At the PET-MAD-S 1.6 (machine-learned potential) level, intermetallic Hf2ZrMoPb2 in Immm, No. 71 (remark: doubtful: it relaxed to a cell whose proportions differ from the given one's by over 8%) shows a K0 of 103 GPa.